Calculated properties

BaZnGa intermetallic (space group P6₃/mmc), (112̄0) face, 10.9 Å slab | DFT-PBEsol | electronic density of states near the Fermi level (within about 0.2 eV): 0.937 states/eV per atom
Ni₂Nb₂GeSi (space group P4mm), titanium on the niobium site (next to 4 Ge, 4 Nb, 4 Ni and 1 Si), 1/8 substitution | BEEF-vdW | electronic density of states near the Fermi level (within about 0.4 eV): 0.739 states/eV per atom